Relaxed structures from a DFT study of the reaction SiH3CH3(g) → SiH2CH3* + H* (dissociative adsorption) at the two atoms of one dimer (bare Ge and bare Ge) on clean Ge0.875Sn0.125(001)-2×1, strained to the lattice of Ge (−1.9%)

They can include metastable forms and reference structures, such as a clean host or a free molecule. Learned potentials proposed many of the starting structures, and made any amorphous part.

A slab (CGe99H38SiSn13), relaxed in r2SCAN+rVV10 with the first 64 atoms held:
152
Lattice="16.001 0 0 0 16.001 0 0 0 27.5" pbc="T T F"
H 14.001 0.708 6
H 14.001 3.292 6
H 14.001 4.708 6
H 14.001 7.292 6
H 2 0.843 6.119
H 6 0.843 6.119
H 10.001 0.843 6.119
H 2 3.157 6.119
H 6 3.157 6.119
H 10.001 3.157 6.119
H 2 4.844 6.119
H 6 4.844 6.119
H 10.001 4.844 6.119
H 2 7.157 6.119
H 6 7.157 6.119
H 10.001 7.157 6.119
H 2 8.844 6.119
H 6 8.844 6.119
H 10.001 8.844 6.119
H 14.001 8.844 6.119
H 2 11.157 6.119
H 6 11.157 6.119
H 10.001 11.157 6.119
H 14.001 11.157 6.119
H 2 12.844 6.119
H 6 12.844 6.119
H 10.001 12.844 6.119
H 14.001 12.844 6.119
H 2 15.158 6.119
H 6 15.158 6.119
H 10.001 15.158 6.119
H 14.001 15.158 6.119
Ge 2 2 7.136
Ge 6 2 7.136
Ge 10.001 2 7.136
Sn 14.001 2 7.136
Ge 2 6 7.136
Ge 6 6 7.136
Ge 10.001 6 7.136
Sn 14.001 6 7.136
Ge 2 10.001 7.136
Ge 6 10.001 7.136
Ge 10.001 10.001 7.136
Ge 14.001 10.001 7.136
Ge 2 14.001 7.136
Ge 6 14.001 7.136
Ge 10.001 14.001 7.136
Ge 14.001 14.001 7.136
Ge 0 2 8.596
Sn 4 2 8.596
Ge 8.001 2 8.596
Ge 12.001 2 8.596
Sn 0 6 8.596
Ge 4 6 8.596
Ge 8.001 6 8.596
Ge 12.001 6 8.596
Ge 0 10.001 8.596
Ge 4 10.001 8.596
Ge 8.001 10.001 8.596
Ge 12.001 10.001 8.596
Ge 0 14.001 8.596
Ge 4 14.001 8.596
Ge 8.001 14.001 8.596
Ge 12.001 14.001 8.596
Ge 8.016 0.005 10.027
Ge 12.045 0.003 10.032
Ge 15.941 -0.001 10.004
Ge 7.839 4.007 9.993
Ge 12.041 3.985 10
Ge 4.043 7.997 10.015
Ge 12.011 8.005 9.992
Ge 4.018 12.008 9.998
Ge 7.984 12.003 10.006
Ge 12.047 11.996 10.007
Ge 15.97 12 10.021
Ge 15.954 3.9 10.123
Ge 3.954 4.099 10.113
Ge 0.116 8.108 10.079
Sn 8.007 7.99 10.205
Sn 4.086 15.905 10.285
Ge 10.03 11.968 11.348
Ge 2.093 8.043 11.448
Ge 1.994 12.023 11.386
Ge 10.03 15.949 11.379
Ge 13.95 3.867 11.534
Ge 1.941 4.008 11.477
Sn 9.934 3.969 11.504
Ge 13.998 12.04 11.53
Ge 6 12.088 11.484
Ge 1.842 15.995 11.494
Ge 14.007 15.998 11.539
Ge 5.921 4.031 11.568
Ge 5.876 7.937 11.65
Ge 10.186 8.022 11.573
Sn 14.049 8.095 11.605
Ge 6.222 15.993 11.734
Ge 10.019 13.942 12.731
Ge 2.043 10.054 12.846
Ge 1.94 13.999 12.843
Ge 1.921 1.991 12.859
Ge 1.96 6.029 12.857
Ge 10.134 10.074 12.864
Ge 9.991 1.802 12.952
Ge 5.92 2.05 13.042
Ge 10.088 6.074 13.018
Ge 14.001 14.011 12.98
Ge 13.955 1.947 13.059
Ge 5.884 5.971 13.109
Ge 14.02 10.177 13.149
Ge 6.07 13.964 13.104
Sn 13.975 5.869 13.223
Sn 6.02 10.06 13.167
Ge 11.927 14.133 14.309
Ge 3.866 1.889 14.38
Ge 0.015 2.124 14.443
Ge 0.123 10.174 14.424
Ge 8.188 13.837 14.385
Ge 0.015 13.857 14.415
Ge 3.912 14.074 14.368
Ge 11.917 1.833 14.478
Ge 3.846 6.139 14.464
Ge 12.003 9.934 14.522
Ge 8.294 10.234 14.481
Ge 0.176 5.832 14.588
Ge 3.838 9.897 14.593
Sn 7.949 2.176 14.72
Sn 8.035 5.954 14.663
Ge 11.873 6.128 14.731
Ge 2.988 3.992 15.219
Ge 11.073 12.051 15.246
Ge 0.97 8.022 15.273
Ge 2.925 12.026 15.263
Ge 9.067 15.92 15.3
Ge 0.853 15.983 15.258
Ge 10.99 3.956 15.37
Ge 9.077 8.198 15.545
Ge 0.665 3.926 16.128
Ge 3.32 7.986 16.109
Ge 0.546 12.028 16.08
Ge 8.721 12.083 16.1
Ge 11.49 15.903 16.06
Ge 11.531 8.126 16.244
Sn 3.415 15.976 16.26
Ge 8.734 4.047 16.42
H 6.224 9.441 17.037
H 6.102 6.415 17.332
H 8.416 8.468 17.331
Si 7.021 8.615 17.972
C 6.329 6.92 18.272
H 7.03 6.303 18.835
H 5.399 7.001 18.839
H 7.308 9.356 19.222

A slab (CGe99H38SiSn13), relaxed in r2SCAN+rVV10 with the first 64 atoms held:
152
Lattice="16.001 0 0 0 16.001 0 0 0 27.5" pbc="T T F"
H 14.001 0.708 6
H 14.001 3.292 6
H 14.001 4.708 6
H 14.001 7.292 6
H 2 0.843 6.119
H 6 0.843 6.119
H 10.001 0.843 6.119
H 2 3.157 6.119
H 6 3.157 6.119
H 10.001 3.157 6.119
H 2 4.844 6.119
H 6 4.844 6.119
H 10.001 4.844 6.119
H 2 7.157 6.119
H 6 7.157 6.119
H 10.001 7.157 6.119
H 2 8.844 6.119
H 6 8.844 6.119
H 10.001 8.844 6.119
H 14.001 8.844 6.119
H 2 11.157 6.119
H 6 11.157 6.119
H 10.001 11.157 6.119
H 14.001 11.157 6.119
H 2 12.844 6.119
H 6 12.844 6.119
H 10.001 12.844 6.119
H 14.001 12.844 6.119
H 2 15.158 6.119
H 6 15.158 6.119
H 10.001 15.158 6.119
H 14.001 15.158 6.119
Ge 2 2 7.136
Ge 6 2 7.136
Ge 10.001 2 7.136
Sn 14.001 2 7.136
Ge 2 6 7.136
Ge 6 6 7.136
Ge 10.001 6 7.136
Sn 14.001 6 7.136
Ge 2 10.001 7.136
Ge 6 10.001 7.136
Ge 10.001 10.001 7.136
Ge 14.001 10.001 7.136
Ge 2 14.001 7.136
Ge 6 14.001 7.136
Ge 10.001 14.001 7.136
Ge 14.001 14.001 7.136
Ge 0 2 8.596
Sn 4 2 8.596
Ge 8.001 2 8.596
Ge 12.001 2 8.596
Sn 0 6 8.596
Ge 4 6 8.596
Ge 8.001 6 8.596
Ge 12.001 6 8.596
Ge 0 10.001 8.596
Ge 4 10.001 8.596
Ge 8.001 10.001 8.596
Ge 12.001 10.001 8.596
Ge 0 14.001 8.596
Ge 4 14.001 8.596
Ge 8.001 14.001 8.596
Ge 12.001 14.001 8.596
Ge 8.017 0.005 10.025
Ge 12.05 0.005 10.029
Ge 15.941 0 10.003
Ge 7.839 4.006 9.992
Ge 12.039 3.983 10.002
Ge 4.044 7.999 10.015
Ge 12.01 8.007 9.995
Ge 4.016 12.007 9.998
Ge 7.984 12.002 10.005
Ge 12.046 11.992 10.011
Ge 15.969 11.999 10.022
Ge 15.952 3.899 10.122
Ge 3.951 4.1 10.111
Ge 0.115 8.109 10.079
Sn 8.009 7.99 10.205
Sn 4.086 15.906 10.284
Ge 2.093 8.047 11.447
Ge 1.993 12.026 11.388
Ge 10.027 11.955 11.351
Ge 10.036 15.948 11.37
Ge 1.843 -0.001 11.493
Ge 13.948 3.869 11.536
Ge 1.938 4.013 11.475
Sn 9.932 3.957 11.506
Ge 13.998 12.036 11.535
Ge 5.999 12.088 11.48
Ge 14.011 15.998 11.539
Ge 5.918 4.032 11.563
Ge 5.879 7.938 11.65
Ge 10.185 8.017 11.58
Sn 14.048 8.096 11.607
Ge 6.222 15.999 11.729
Ge 10.028 13.941 12.714
Ge 2.042 10.057 12.849
Ge 1.942 14.005 12.841
Ge 1.921 1.997 12.858
Ge 1.957 6.033 12.853
Ge 10.121 10.066 12.885
Ge 9.986 1.788 12.96
Ge 5.918 2.054 13.038
Ge 10.087 6.063 13.016
Ge 14.006 14.011 12.979
Ge 13.956 1.948 13.058
Ge 5.882 5.969 13.102
Ge 6.068 13.969 13.092
Sn 13.974 5.871 13.226
Sn 6.021 10.064 13.167
Ge 14.021 10.174 13.158
Ge 11.931 14.144 14.3
Ge 3.867 1.879 14.379
Ge 0.016 2.122 14.442
Ge 0.128 10.165 14.433
Ge 0.018 13.852 14.416
Ge 8.193 13.872 14.351
Ge 3.916 14.066 14.363
Ge 11.918 1.839 14.477
Ge 3.844 6.125 14.454
Ge 12 9.934 14.533
Ge 8.279 10.256 14.513
Ge 0.177 5.828 14.59
Ge 3.843 9.877 14.595
Sn 7.935 2.202 14.73
Sn 8.03 5.962 14.652
Ge 11.871 6.134 14.733
Ge 2.987 3.98 15.217
Ge 11.074 12.064 15.231
Ge 0.981 8.012 15.283
Ge 2.939 12.01 15.255
Ge 0.853 15.979 15.256
Ge 9.063 15.951 15.282
Ge 10.989 3.963 15.371
Ge 9.064 8.202 15.55
Ge 0.664 3.921 16.129
Ge 3.337 7.961 16.109
Ge 0.568 12.024 16.08
Ge 8.733 12.149 16.084
Ge 11.483 15.907 16.056
Ge 11.514 8.127 16.251
Sn 3.417 15.965 16.257
Ge 8.731 4.071 16.424
H 8.192 8.184 17.243
H 6.292 10.512 17.255
H 5.45 9.184 18.074
C 6.257 9.913 18.167
Si 7.88 9.07 18.465
H 9.034 9.98 18.621
H 6.026 10.582 19
H 7.841 8.084 19.571

A slab (CGe99H38SiSn13), relaxed in r2SCAN+rVV10 with the first 64 atoms held:
152
Lattice="16.001 0 0 0 16.001 0 0 0 27.5" pbc="T T F"
H 14.001 0.708 6
H 14.001 3.292 6
H 14.001 4.708 6
H 14.001 7.292 6
H 2 0.843 6.119
H 6 0.843 6.119
H 10.001 0.843 6.119
H 2 3.157 6.119
H 6 3.157 6.119
H 10.001 3.157 6.119
H 2 4.844 6.119
H 6 4.844 6.119
H 10.001 4.844 6.119
H 2 7.157 6.119
H 6 7.157 6.119
H 10.001 7.157 6.119
H 2 8.844 6.119
H 6 8.844 6.119
H 10.001 8.844 6.119
H 14.001 8.844 6.119
H 2 11.157 6.119
H 6 11.157 6.119
H 10.001 11.157 6.119
H 14.001 11.157 6.119
H 2 12.844 6.119
H 6 12.844 6.119
H 10.001 12.844 6.119
H 14.001 12.844 6.119
H 2 15.158 6.119
H 6 15.158 6.119
H 10.001 15.158 6.119
H 14.001 15.158 6.119
Ge 2 2 7.136
Ge 6 2 7.136
Ge 10.001 2 7.136
Sn 14.001 2 7.136
Ge 2 6 7.136
Ge 6 6 7.136
Ge 10.001 6 7.136
Sn 14.001 6 7.136
Ge 2 10.001 7.136
Ge 6 10.001 7.136
Ge 10.001 10.001 7.136
Ge 14.001 10.001 7.136
Ge 2 14.001 7.136
Ge 6 14.001 7.136
Ge 10.001 14.001 7.136
Ge 14.001 14.001 7.136
Ge 0 2 8.596
Sn 4 2 8.596
Ge 8.001 2 8.596
Ge 12.001 2 8.596
Sn 0 6 8.596
Ge 4 6 8.596
Ge 8.001 6 8.596
Ge 12.001 6 8.596
Ge 0 10.001 8.596
Ge 4 10.001 8.596
Ge 8.001 10.001 8.596
Ge 12.001 10.001 8.596
Ge 0 14.001 8.596
Ge 4 14.001 8.596
Ge 8.001 14.001 8.596
Ge 12.001 14.001 8.596
Ge 8.016 0.005 10.026
Ge 12.047 0.003 10.031
Ge 15.94 0 10.003
Ge 7.838 4.006 9.992
Ge 12.039 3.985 10.002
Ge 4.044 7.998 10.016
Ge 12.011 8.005 9.994
Ge 4.016 12.008 9.998
Ge 7.983 12.003 10.004
Ge 12.048 11.995 10.008
Ge 15.97 12 10.021
Ge 15.953 3.899 10.123
Ge 3.952 4.1 10.113
Ge 0.116 8.108 10.079
Sn 8.008 7.99 10.205
Sn 4.086 15.905 10.284
Ge 10.029 11.964 11.345
Ge 2.094 8.046 11.449
Ge 1.992 12.025 11.387
Ge 10.033 15.947 11.376
Ge 13.949 3.868 11.536
Ge 1.939 4.012 11.477
Sn 9.931 3.966 11.505
Ge 13.999 12.037 11.532
Ge 5.998 12.088 11.48
Ge 1.842 15.999 11.492
Ge 14.008 15.997 11.54
Ge 5.919 4.032 11.567
Ge 10.186 8.017 11.579
Sn 14.049 8.095 11.605
Ge 5.878 7.935 11.65
Ge 6.222 15.995 11.732
Ge 10.019 13.94 12.726
Ge 2.043 10.057 12.849
Ge 1.939 14.003 12.84
Ge 1.921 1.994 12.858
Ge 1.959 6.032 12.856
Ge 10.129 10.073 12.867
Ge 9.99 1.796 12.953
Ge 5.916 2.052 13.039
Ge 10.077 6.068 13.024
Ge 14.001 14.01 12.98
Ge 13.956 1.947 13.058
Ge 5.884 5.969 13.11
Ge 6.067 13.965 13.099
Sn 13.978 5.87 13.226
Sn 6.018 10.062 13.162
Ge 14.026 10.174 13.153
Ge 11.927 14.133 14.306
Ge 3.865 1.885 14.38
Ge 0.015 2.124 14.442
Ge 0.129 10.165 14.432
Ge 8.186 13.846 14.376
Ge 0.014 13.854 14.413
Ge 3.911 14.07 14.364
Ge 11.918 1.833 14.477
Ge 3.846 6.135 14.46
Ge 12.003 9.938 14.52
Ge 8.286 10.246 14.485
Ge 0.18 5.836 14.594
Ge 3.843 9.886 14.596
Sn 7.942 2.181 14.717
Sn 8.025 5.955 14.677
Ge 11.872 6.127 14.728
Ge 2.987 3.988 15.217
Ge 11.066 12.054 15.245
Ge 0.991 8.017 15.29
Ge 2.929 12.016 15.257
Ge 9.062 15.928 15.291
Ge 0.85 15.981 15.255
Ge 10.992 3.957 15.374
Ge 9.065 8.205 15.542
Ge 0.665 3.923 16.128
Ge 3.35 7.974 16.12
Ge 0.554 12.026 16.08
Ge 8.714 12.099 16.099
Ge 11.485 15.902 16.056
Ge 11.521 8.13 16.226
Sn 3.412 15.969 16.258
Ge 8.734 4.042 16.422
H 8.152 8.491 17.196
Si 8.568 8.649 18.673
H 9.58 9.725 18.711
H 10.076 6.701 18.762
H 8.416 6.236 19.164
C 9.174 7.01 19.293
H 7.306 9.085 19.318
H 9.413 7.081 20.356
